Computed values

When a freestanding sheet of gallium(II) sulfide (GaS) (two layers, turned 180°, S over Ga) is calculated with vdW-DF-cx, the computed minimum direct band gap is 2.135 eV. When ordered AlSb0.5As0.5 in P-4m2 (1 + 1 superlattice) is calculated with PET-MAD-S 1.6 (machine-learned potential), the bulk elastic modulus is 58 GPa.